Simulation summary

Formula & Symmetry & Case & Method & Total energy per atom referenced to zero strain [meV per atom] & Uniaxial stress (tension positive) [GPa] \\
\hline
ZnO & F-43m & +2% uniaxial strain along [001], other dimensions held & PET-MAD-S 1.6+D3(BJ) (machine-learned potential) & 2.464 & 3.389 \\